- monoclinic ordered Na1.5Li0.5BeF4 (P21/c): r2SCAN meta-GGA total magnetic moment per atom 0.00 μB/atom
- cubic FeCo2Ni (Fm-3m): r2SCAN meta-GGA theoretical density 8.70 g/cm³, signed distance to the hull of all other phases (positive above) 99 meV atom⁻¹, cohesive energy Ec 4.72 eV/atom, DOS at EF 0.68 per eV per atom
- MnOs8Cu (P-3m1): r2SCAN meta-GGA theoretical density 19.65 g/cm³, signed distance to the hull of all other phases (positive above) 33 meV atom⁻¹, cohesive energy Ec 7.20 eV/atom, DOS at EF 0.56 per eV per atom
- SrAl4C2N2 (P42/m): r2SCAN meta-GGA G-modulus 107 GPa, elastic modulus 261 GPa